| Formula | Symmetry | System | Theory | Remark | Result | experimental value |
|---|---|---|---|---|---|---|
| BaNi3Ag2 | P6/mmm, hexagonal | at the lattice parameters of BaPt3Ag2 | WC | - | calculated band gap 0.00 eV | - |
| In2SbAsS6 | Pmn21, orthorhombic | - | r²SCAN | - | cell volume per atom 24.6 Å³/atom | - |
| Sc2GeSe | R-3m, rhombohedral | - | SCAN | - | ΔEf -1.40 eV/atom | - |
| MnIn | P6/mmm, hexagonal | - | HSE | - | cell volume per atom 22.7 Å³/atom | - |
| MgGa2Se2Te2 | C2, monoclinic | under biaxial strain of +2% in the (100) plane, other dimensions fixed | GGA-PBEsol | - | calculated band gap 1.37 eV | - |
| LaTiTaO6 | P-31c | -0.5% biaxial strain in the (0001) plane | GGA-PBEsol | without LO-TO splitting | highest-frequency Γ mode without LO–TO splitting 746 cm^-1 | - |
| Ga4AlN5 | I-4, tetragonal | - | HISS | - | calculated band gap 4.54 eV | Al0.2Ga0.8N (alloy, P63mc): optical gap 3.88 eV (film, 298 K, n-type, on sapphire, transmission cut-off near 320 nm, optical transmission) |
| Al5PSb4 | I-4, tetragonal | under biaxial strain of +1.2% in the (001) plane | LAK | - | cell volume per atom 28.8 Å³/atom | - |